Simulation summary

Task: estimate the r2SCAN+rVV10 result for the (011) face of As4S3 (Pnma, #62).
Answer: valence band maximum below the vacuum level 5.88 eV